{"formula": "SrZn2N2", "sg": "P-3m1", "xc": "GLLB-SC", "harmonic average of the effective mass of holes over crystal directions [m_0]": 0.365}
{"formula": "ZnCdC2O6", "sg": "R-3", "case": "1 + 1 superlattice", "xc": "DFT-PBE", "harmonic average of the effective mass of holes over crystal directions [m_0]": 1.742}